1. ordered NbMo0.5W0.5Se4, atomically thin sheet: DFT-r2SCAN (remark: doubtful: the cells may differ in a second way, such as a distortion that only some of them made, so their differences needn't come from the stated change) enthalpy of mixing from the two-dimensional end members NbWSe4 and NbMoSe4 of the same structure type -2.610 meV/atom